Computed values

crystal & method & remark & result & observed \\
\hline
Pmmn Cu3Ge(001) on Cc Cu2SiSe3(010) & r2SCAN+rVV10 & this method failed a lab check: work of separation & work of separation 0.93 J/m² & - \\
F-43m ZnS(110) on F-43m GaP(110) & r2SCAN+rVV10 with dielectric-dependent hybrid r2SCAN band edges & - & valence offset (film less substrate) -1.32 eV & the interface of ZnS with GaP: valence band offset 0.83 eV (GaP's edge is the higher) \\
F-43m AlSb(100) on Pbcn CaB2O4(101) & r2SCAN+rVV10 with HSE06 band edges & - & valence offset (film less substrate) 3.32 eV; conduction offset (film less substrate) -2.34 eV & - \\
monoclinic NbAs2 (20-1) on top of orthorhombic NiSi (001) & r2SCAN+rVV10 & - & work of separation 2.11 J/m²; shortest distance across 2.36 Å; contact potential 0.64 eV & - \\
tetragonal Si3Ge (112) [diamond structure (110)]/tetragonal Ga2AsP (100) [zincblende (110)] heterostructure, coincidence cell 2 & HSE06 & not checked against measurements & valence offset (film less substrate) 0.28 eV; conduction offset (film less substrate) -0.64 eV & - \\
CoAl (110) deposited on Y-ended aluminium diboride-structured YB2 (0001) & r2SCAN+rVV10 & - & work of separation 3.26 J/m²; work of adhesion (at most twice the metal's surface energy) 3.26 J/m²; contact angle 77 degrees; spacing 2.61 Å & - \\
film of Ni3Ge on O-terminated diamond (110) & r2SCAN with HSE06 band edges & this method failed its lab check & electron barrier 4.10 eV; hole barrier 1.20 eV & - \\
hexagonal TaB2 (10-11) on top of rhombohedral CuAlO2 (01-12) & r2SCAN+rVV10 & - & shortest distance across 1.55 Å; interface dipole 0.60 eV & - \\
YB2 on β-Ga2O3(001) & r2SCAN with HSE06 band edges & this method failed its lab check & electron barrier -0.02 eV; hole barrier 4.21 eV & - \\
tetragonal MgF2 (110)/cubic TiNiSn (110) heterostructure & r2SCAN+rVV10 with HSE06 band edges & - & valence offset (film less substrate) -6.34 eV; conduction offset (film less substrate) 2.70 eV & - \\
NiGe on Ge(001) & r2SCAN & - & interface energy 1.13 J/m² & - \\
cubic CuBr (110) on top of cubic CdS (110) & r2SCAN+rVV10 & - & work of separation 0.78 J/m²; shortest distance across 2.20 Å; interface dipole 0.03 eV & - \\
TaGe2 on ZnO(000-1) & r2SCAN & - & interface energy 1.47 J/m² & - \\
CaCu5-type YCo5 (0001) on top of hexagonal CdS (0001)A & r2SCAN+rVV10 & this method failed a lab check: work of separation & work of separation 2.00 J/m² & - \\
hexagonal Hf2S (0001) on top of orthorhombic antiperovskite Sr3SiO (010) & r2SCAN+rVV10 & this method failed a lab check: work of separation & work of separation 1.70 J/m² & - \\
film of TaB2 on Ga2AsSb (110) & r2SCAN with HSE06 band edges & this method failed a lab check: a barrier's change between two contacts on one III–V crystal; this method failed a lab check: a barrier's change between two nitrides or other such compounds on Si or Ge & electron barrier 0.03 eV; hole barrier 0.38 eV & - \\
Si0.03125Ge0.96875/Si0.5Ge0.5 on Si0.5Ge0.5(001) & HSE06 + SOC & - & electron barrier from the first layer into the second -0.243 eV; hole barrier from the first layer into the second 0.493 eV; calculated first layer's gap 0.719 eV; calculated second layer's gap 0.968 eV & - \\
β-Ga1.75In0.25O3/β-Al0.75In0.5Ga0.75O3 interface, pseudomorphic on β-Al0.75In0.5Ga0.75O3(001) & a dielectric-dependent hybrid + SOC & - & electron barrier from the first layer into the second 0.264 eV; calculated first layer's gap 4.738 eV; calculated second layer's gap 4.942 eV & - \\
Pbcn Mo2C(010) on R-3 MgTiO3(10-14) & r2SCAN+rVV10 & this method failed a lab check: work of separation & work of separation 1.75 J/m² & - \\
orthorhombic V6Si5 (010) on top of tetragonal Na2HgO2 (001) & r2SCAN+rVV10 & this method failed a lab check: work of separation & work of separation 2.19 J/m² & - \\
crystalline Ti on amorphous ZrO2 with 7 O/nm² between them & r2SCAN & a learned potential made the glass; this method failed its lab check & effective work function 3.650 eV & - \\
Tl3Ni on amorphous ZrO2 & r2SCAN with HSE06 band edges & a learned potential made the glass; doubtful & hole barrier 4.018 eV & - \\
Fm-3m LiH(100) on Fm-3m BaF2(110) & r2SCAN+rVV10 & - & work of separation 0.39 J/m²; shortest distance across 1.88 Å; interface dipole 1.19 eV & - \\
crystalline HfTi on amorphous Al2O3 with 2 O/nm² between them & r2SCAN with HSE06 band edges & a learned potential made the glass; doubtful & hole barrier 4.566 eV & - \\